Simulation summary

Within LAK on r2SCAN geometries, an O atom (bonded to 1 In, 1 Ga and 1 Zn; 3.70 Å from the defect) at an O vacancy (charge +2; the missing O was bonded to 1 In, 1 Ga and 1 Zn; nearest metals Ga at 2.1 Å, In at 2.4 Å, Zn at 2.4 Å, Zn at 2.8 Å and In at 3.2 Å) in low-density amorphous InGaZnO$_{4}$ (5.24 g/cm³) (remark: such values missed their lab check; a learned potential made the glass) is found to have an electric quadrupole coupling constant C_Q of the O-17 nucleus of 4.66 MHz.